HfAsI [Pmmn] by r2SCAN+D4 => density 6.92 g/cm³, energy above competing phases 45 meV/atom
L12 ScAl3 [Pm-3m] by r²SCAN => density 3.06 g/cm³, energy above competing phases -83 meV/atom, cohesive energy 4.18 eV/atom, states at Fermi level 0.30 per eV per atom; vs measured: density 3.032 g/cm³ (X-ray density)
hexagonal AgGeSc [No. 189] by r²SCAN => density 6.79 g/cm³, energy above competing phases -5 meV/atom, cohesive energy 4.19 eV/atom, states at Fermi level 0.15 per eV per atom
hexagonal B2H2Li5 [No. 187] by r²SCAN => density 0.93 g/cm³, energy above competing phases 85 meV/atom, cohesive energy 3.01 eV/atom, states at Fermi level 0.22 per eV per atom